Task: estimate the LDA on r²SCAN+rVV10 geometries result for a freestanding (001)-oriented Hf0.5Zr0.5O2 thin film 6 cation layers thick, cut from the ferroelectric orthorhombic Pca2_1 phase (polar axis c, Hf and Zr in alternate planes, with 1 HF taken up on each face per 26 Å² cell, faces named by its polarization as cut) (remark: not checked against measurements; the film left that phase as it relaxed, and what it became depends on the search; sensitive to the arrangement of H).
Answer: vacuum level offset ΔE_vac (positive polar face minus negative polar face) -0.33 eV